crystal; space group; theory; energy of formation [eV/atom]
S1 Se1 Zr1; P3m1, trigonal; PBE+D3(BJ); -1.50
Lu2FeIn3; P63/mmc; DFT (PBE); -0.25